| formula | space group | case | theory | volume [Å³ per atom] |
|---|---|---|---|---|
| InNTiZr | P-6m2 | -1.5% biaxial strain in the (0001) plane | DFT (PBE) | 15.8 |